At the binary-encounter-Bethe (BEB) theory on Hartree-Fock orbitals with an ωB97M-V threshold level, gaseous IrF3(NH2) (name: amidotrifluoroiridium) (remark: not checked against measurements; its ionization threshold is unsure; Hartree-Fock's electronic state may differ from DFT's) shows an electron-impact total ionization cross section (TICS) at 100 eV of 9.36 Å², an electron-impact total ionization cross section (TICS) at 200 eV of 8.46 Å², an electron-impact total ionization cross section (TICS) at 500 eV of 5.53 Å² and an electron-impact total ionization cross section (TICS) at 1000 eV of 3.50 Å².

According to binary-encounter-Bethe (BEB) theory on Hartree-Fock orbitals with an ωB97M-V threshold, gaseous AlCl3(AsH3) (name: (arsine)trichloroaluminium) (remark: not checked against measurements) has an electron-impact total ionization cross section (TICS) at 100 eV of 15.5 Å², an electron-impact total ionization cross section (TICS) at 200 eV of 11.8 Å², an electron-impact total ionization cross section (TICS) at 500 eV of 6.66 Å² and an electron-impact total ionization cross section (TICS) at 1000 eV of 3.97 Å².

According to binary-encounter-Bethe (BEB) theory on Hartree-Fock orbitals with an ωB97M-V threshold, gaseous AlF3(py) (name: trifluoro(pyridine)aluminium) (remark: not checked against measurements) has an electron-impact total ionization cross section (TICS) at 100 eV of 15.0 Å², an electron-impact total ionization cross section (TICS) at 200 eV of 13.0 Å², an electron-impact total ionization cross section (TICS) at 500 eV of 8.11 Å² and an electron-impact total ionization cross section (TICS) at 1000 eV of 5.05 Å².

According to binary-encounter-Bethe (BEB) theory on Hartree-Fock orbitals with an ωB97M-V threshold, gaseous BCl2(NHMe) (name: dichloro(methylamino)borane) (remark: not checked against measurements) has an electron-impact total ionization cross section (TICS) at 100 eV of 12.2 Å², an electron-impact total ionization cross section (TICS) at 200 eV of 9.62 Å², an electron-impact total ionization cross section (TICS) at 500 eV of 5.61 Å² and an electron-impact total ionization cross section (TICS) at 1000 eV of 3.39 Å².

At the binary-encounter-Bethe (BEB) theory on Hartree-Fock orbitals with an ωB97M-V threshold level, gaseous GeCl4(NMe3) (name: tetrachloro(trimethylamine)germanium) (remark: not checked against measurements) shows an electron-impact total ionization cross section (TICS) at 100 eV of 24.2 Å², an electron-impact total ionization cross section (TICS) at 200 eV of 19.0 Å², an electron-impact total ionization cross section (TICS) at 500 eV of 11.0 Å² and an electron-impact total ionization cross section (TICS) at 1000 eV of 6.61 Å².

According to binary-encounter-Bethe (BEB) theory on Hartree-Fock orbitals with an ωB97M-V threshold, gaseous HfMeCl3 (name: trichloro(methyl)hafnium) (remark: not checked against measurements; Hartree-Fock's electronic state may differ from DFT's) has an electron-impact total ionization cross section (TICS) at 100 eV of 14.9 Å², an electron-impact total ionization cross section (TICS) at 200 eV of 11.7 Å², an electron-impact total ionization cross section (TICS) at 500 eV of 6.77 Å² and an electron-impact total ionization cross section (TICS) at 1000 eV of 4.08 Å².

According to binary-encounter-Bethe (BEB) theory on Hartree-Fock orbitals with an ωB97M-V threshold, gaseous OsO2F (name: fluorodioxoosmium) (remark: not checked against measurements; its ionization threshold is unsure; Hartree-Fock's electronic state may differ from DFT's) has an electron-impact total ionization cross section (TICS) at 100 eV of 7.31 Å², an electron-impact total ionization cross section (TICS) at 200 eV of 6.52 Å², an electron-impact total ionization cross section (TICS) at 500 eV of 4.22 Å² and an electron-impact total ionization cross section (TICS) at 1000 eV of 2.66 Å².

At the binary-encounter-Bethe (BEB) theory on Hartree-Fock orbitals with an ωB97M-V threshold level, gaseous ZnCl(O2CH) (name: chloro(formato)zinc) (remark: not checked against measurements) shows an electron-impact total ionization cross section (TICS) at 100 eV of 9.72 Å², an electron-impact total ionization cross section (TICS) at 200 eV of 8.36 Å², an electron-impact total ionization cross section (TICS) at 500 eV of 5.38 Å² and an electron-impact total ionization cross section (TICS) at 1000 eV of 3.42 Å².